DFT results

crystal & system & functional & remark & result \\
\hline
the gas-phase dissociation Rh(NH3) → Rh + NH3 & - & r2SCAN-D4//ωB97X-D3(BJ) & not checked against measurements; a ground state's spin is unsure; an atom's spin-orbit lowering may be too small & 0 K bond dissociation energy 0.78 eV \\
tetragonal PbTiO₃(001) thin film (space group P4mm) with platinum (001) top and bottom electrodes shorted together & 17 cation planes thick, ending in TiO2, fcc Pt strained to fit the film, abrupt single-domain model, with Sn in place of all the outermost cations at its top interface, polarized away from the top interface & PBEsol with a finer k-mesh on r2SCAN+rVV10 geometries & the same calculation in HSE06 missed its lab check & electron Schottky barrier height with polarization pointing away from the interface 0.66 eV; electron SBH at the interface on the head side of the polarization vector 0.34 eV; φBp at the interface where P points from the electrode into the film 1.04 eV; φBp at the interface where P points from the film into the electrode 1.36 eV \\
clean Cu(100) & ordered monolayer of the carboxylic acid C19H38O2 (R-COOH → RCOO* + ½ H2, R = octadecyl), Γ = 3.94 molecules nm⁻², 1/cell & rev-vdW-DF2 & not checked against measurements & energy of reaction per attached molecule starting from the unfunctionalised substrate and the gas (negative if downhill) -2.41 eV; reaction energy per unit area relative to the uncoated surface and gas-phase molecules (negative = favorable) -9.5 eV/nm²; work function Φ of the uncoated substrate 4.82 eV \\
diamond (C) & Ru substitutional, spin magnetic moments of 1 and 0 μB in charge states +1 and 0, respectively & r²SCAN & one charge would lose its carrier to a band; such values missed their lab check & reorganization energy in charge state +1, from the optimized geometry of charge state 0 0.05 eV; Huang–Rhys factor on the q = +1 potential energy surface, starting from the q = 0 structure 0.59; effective vibrational quantum ħΩ at charge +1 along the generalized coordinate Q between charge states +1 and 0 87 meV; reorganization energy in charge state 0, from the optimized geometry of charge state +1 0.07 eV; Huang–Rhys factor on the q = 0 potential energy surface, starting from the q = +1 structure 0.67; effective vibrational quantum ħΩ at charge 0 along the generalized coordinate Q between charge states +1 and 0 98 meV \\
pristine AlN(10-10) & surface N atom (bonded to 3 Al, and to Al of the adsorbate; level with the adsorbate-free surface's top heavy atom; one of 2 alike) beside reacted AlMe3 (split into C2H6Al (on Al and N) and CH3 (on Al)), 1.08 nm⁻² coverage & r2SCAN ΔSCF on r2SCAN+rVV10 geometries & its lab check passed, but had no case like this; other products may be lower & N 1s XPS peak position on a binding-energy scale zeroed at the adsorbate-free surface's vacuum level and calibrated with one measured line 400.98 eV; XPS chemical shift of N 1s from the substrate component -0.13 eV; N 1s BE shift from the substrate line (initial-state part only) -0.29 eV; N 1s final-state shift vs. the substrate line 0.16 eV \\
ClF3 adsorbed on bare α-quartz SiO2(0001), closed by siloxane bridges & coverage 0.70 per nm², intact & r2SCAN+rVV10 & - & closest-contact distance between adsorbate Cl and surface O atoms not bonded to each other 2.82 Å; largest Cl-F bond length change, adsorbed minus free molecule 0.013 Å \\
decomposition step of surface-bound cyclic C(CH₂CH₃)CH₂CH₂CH₂CH₂ to cyclic C(CH₂CH₃)CH₂CH₂CH₂CH plus adsorbed H on Ru(10-15) & - & rev-vdW-DF2 & this method missed its lab check & activation energy (Ea) relative to the adsorbed reactant state 0.04 eV \\
clean Mo(110) & reaction IMe → C5H7N2* + H* (by C-H scission; IMe = 1,3-dimethylimidazol-2-ylidene), A = 1.12 nm², P = 10 Pa & transition-state theory on r2SCAN+rVV10 & this method missed its lab check on sticking probabilities; assumes that the H is carried off & log10 of the net rate per site in s⁻¹ at 150 °C, ignoring competing reactions 3.1; log10 of the net rate per site in s⁻¹ at 250 °C, ignoring competing reactions 4.3; log10 of the net rate per site in s⁻¹ at 350 °C, ignoring competing reactions 4.3; log10 of the net rate per site in s⁻¹ at 450 °C, ignoring competing reactions 4.3 \\
zircon-type HfSiO₄ & Hf vacancy, charge-state-specific ground-state geometry & HSE & not checked against measurements & relaxation volume in charge state 0 3.9 Å3; slope of the defect formation energy versus biaxial strain in the (001) plane (tensile positive) for charge state 0 -16 meV/%; dE_f/dε (uniaxial stress ∥ [100], tensile ε > 0, q = 0) -8 meV/% \\
β-phase Si₃N₄ (0001) surface with areal densities of 6.0 NH₂/nm² and 6.0 NH/nm² & band of the bend of NH bonded to two Si (mixed with the wag of NH2 bonded to Si; torsion of NH2 bonded to Si; the 3rd highest in wavenumber of 3 such; one mode per cell) at the reacting site after the step Mo(CO)6 → Mo(CO)5* + CO, 1.5 nm² surface cell & rev-vdW-DF2 & not checked against measurements; the product may have lower forms & IR intensity per cell from the dynamic dipole normal to the surface 4.1 km/mol \\
the gas-phase dissociative ionization e⁻ + AlH(AsH3) → AlH⁺ + AsH3 + 2 e⁻ & - & ωB97M-V//ωB97X-D3(BJ) & not checked against measurements; the neutral has a lower form & 0 K thermochemical limit for the reaction 8.34 eV \\
4H-SiC & complex of substitutional O on the C site and F at an interstitial site, 4H polytype, charge 0, spin 1/2, on the quasi-cubic site of C, about Cs symmetry, nucleus: F with 2 Si at 1.67 to 1.98 Å, part of the defect, 1.98 Å from the atom with the most spin & r2SCAN on HSE06 geometries & - & spin density integrated over the atom's Voronoi cell 0.019 electrons \\
Cl-covered Si(001)-2×1 with rebonded SB steps & reaction SiH2(g) + Cl* → SiH2Cl* (insertion in a surface bond) at a surface Si atom that is rebonded to a step, 4.73 nm² cell & rev-vdW-DF2//r2SCAN+rVV10 & not checked against measurements; a higher saddle may lie on the way; a structure isn't fully relaxed & transition-state energy relative to the separated reactants -0.61 eV \\
a shorted capacitor of polar (Pca21) Hf0.5Zr0.5O2 (001) on Ti-ended TiN(111) and under W(110) & 8 cation planes thick, ordered alloy, rock-salt TiN and bcc W strained to fit the film, abrupt single-domain model, polarization counted from cubic fluorite, at the top electrode & RPBE on r2SCAN+rVV10 geometries & the same calculation in r2SCAN+rVV10 missed its lab check; includes any change in the interface's bonding & ΔΦB for electrons (P away from electrode − P toward electrode) -0.50 eV \\
incoming C atom adsorbed on Rh(111) with 4.0 CHC per nm² already on the surface & supercell area of 1.01 nm² & optB88-vdW//rev-vdW-DF2 & the same calculation in rev-vdW-DF2 missed its lab check on clean surfaces; the surface itself rearranges; the layer rearranges into a lower form than its reference & E_form using CH₄ gas and H₂ gas as references 1.79 eV; shift in adsorption energy vs. the clean surface (positive if weaker) 0.33 eV \\
Al₀.₆₇Sc₀.₃₃N in the NaCl (B1) structure containing 8.33% boron on the metal sites & no applied stress, one SQS realization with cell contents Al₂₈Sc₁₆B₄N₄₈ & r2SCAN+rVV10 & this method missed its lab check & ΔE vs. wurtzite (B4) 161.5 meV per formula unit \\
gas-phase reaction HfCl4 + HF → HfFCl3 + HCl & - & PBE0-D3(BJ) & not checked against measurements; the reactants first form a complex; the barrier from the reactants' complex may be much higher & enthalpy of activation at 298 K (one step, relative to separated reactants) -0.9 kJ/mol; entropy of the transition state relative to the separated reactants at 298 K and 1 bar, single step -128 J/(mol K) \\
single N-for-O substitution in an amorphous oxide with cation composition In:Ga:Zn = 4:1:1 & O site originally coordinated by three In at 2.07, 2.10 and 2.23 Å, Fermi level at the CBM, relative to ½N₂ and ½O₂ & DD-PBE0 & a learned potential made the glass; not checked against measurements, and a related check on crystals missed; a single hole may be bound too weakly; one site in one model & E^f (q = 0) 4.72 eV \\
gas-phase dissociation HfCl4(py) → HfCl4 + pyridine & py: pyridine & B2GP-PLYP-D3(BJ)//ωB97X-D3(BJ) & not checked against measurements & 0 K bond dissociation energy 1.12 eV \\
a single W adatom on bare TiN(100) & unreacted with the surface & r2SCAN+rVV10 & this method missed its lab check & adatom adsorption energy vs. free atom, sign chosen so that positive means bound 3.26 eV \\
indium zinc oxide (amorphous, 1 In per 5 Zn) & O atom (bonded to 3 In and 2 Zn; 3.06 Å from the defect) at interstitial H (charge +1; as a hydroxyl; nearest metals Zn at 2.4 Å, Zn at 2.4 Å, Zn at 2.6 Å, Zn at 2.7 Å and Zn at 2.7 Å) & r²SCAN & such values missed their lab check; a learned potential made the glass & ¹⁷O quadrupole coupling C_Q (eQV_zz/h) 3.00 MHz; electric field gradient asymmetry parameter 0.40 \\
initially bare Al(111), after adsorbing 7.3 Br per nm² & reaction Br(g) → Br(surface), 0.83 nm² cell & rev-vdW-DF2//r2SCAN+rVV10 & r2SCAN+rVV10 missed its lab check; a rebuilt layer, which a real surface needn't reach & average ΔE of reaction over the coverage range from zero to the present coverage -3.02 eV \\
isolated neutral Be–Os atom pair & lowest electronic state found, positive when Os carries the partial positive charge & scalar-relativistic r2SCAN & - & dipole moment μ at an interatomic distance of 0.15 Å 0.73 D; dipole moment μ at an interatomic distance of 0.2 Å 0.90 D; dipole moment μ at an interatomic distance of 0.25 Å 1.10 D; dipole moment μ at an interatomic distance of 0.3 Å 1.31 D; dipole moment μ at an interatomic distance of 0.35 Å 1.48 D; dipole moment μ at an interatomic distance of 0.4 Å 1.61 D \\
electron-attachment-induced fragmentation of vapor-phase Nb(O)H₂ into Nb(O)H⁻ and neutral H & - & B2GP-PLYP-D3(BJ)//ωB97X-D3(BJ) & not checked against measurements; a ground state's spin is unsure & 0 K thermochemical limit for the reaction 1.88 eV \\